Simulation summary

PBE+D3 gives a sheet of S1 Se1 Sn1 [P3m1, trigonal] (4 layers) an E_vac − E_CBM of 5.56 eV.
PBE+D3(BJ) predicts that the (110) face of sinoite (disilicon dinitride oxide) (18.7 Å film) has an E_vac − E_CBM of 2.68 eV.
DFT-PBE predicts that an As2 Ca1 Cd2(11-20) slab [P-3m1, trigonal] (8.9 Å film) has an E_vac − E_CBM of 3.87 eV.
HSE06@PBE gives an Al1 As3 Ga1 In1(010) slab [Cm, monoclinic] (6.2 Å film) an E_vac − E_CBM of 4.55 eV.
HSE06@PBE predicts that a β-YDS(110) slab [C2/m, monoclinic] (16.1 Å film) has an E_vac − E_CBM of 1.70 eV.
PBEsol+D3(BJ)+SOC gives a sheet of beta-gallium(II) selenide (1 layer) an E_vac − E_CBM of 3.86 eV. Experiment gives GaSe (phase not stated) an electron affinity of 3.35 eV.
DFT-r2SCAN predicts that the (111) face of diamond (carbon) (4.1 Å film, hydrogen-capped) has an E_vac − E_CBM of 0.71 eV.
DFT (LDA) gives a Bi1 Li2 Nb1 O6(11-20) slab [R-3, rhombohedral] (5.3 Å film) an E_vac − E_CBM of 5.98 eV.
MS2 gives a sheet of Mo1 S1 Se1 [P-3m1, trigonal] (5 layers) (remark: doubtful) an E_vac − E_CBM of 4.72 eV.
DFT-HSE06 predicts that an ordered InTe0.5S0.5(100) slab [Pmn21, orthorhombic] (4.2 Å film) has an E_vac − E_CBM of 4.09 eV.
HSE06@PBE predicts that a sheet of Bi1 Sb1 Se2 Te1 [R3m, rhombohedral] (1 layer) has an E_vac − E_CBM of 4.48 eV.
PBE0@PBE gives a sheet of Ga2TeSe [P-3m1] (2 layers) an E_vac − E_CBM of 3.70 eV.
DFT-HSE06 predicts that a sheet of Bi1 Ge1 Sb1 Te4 [R3m, rhombohedral] (1 layer) (remark: doubtful) has an E_vac − E_CBM of 4.82 eV.
optB86b-vdW gives a zircon-type yttrium orthovanadate(100) slab (3.6 Å film) an E_vac − E_CBM of 3.85 eV.
PW91 gives the (10-10) surface of wurtzite CdTe [P63mc] (16.1 Å film) an E_vac − E_CBM of 4.27 eV. When CdTe (zinc blende, F-43m) is measured, the electron affinity is 4.28 eV (300 K).
AM05 gives the (100) surface of In5Sb4Bi [Imm2] (9.3 Å film) an E_vac − E_CBM of 3.55 eV.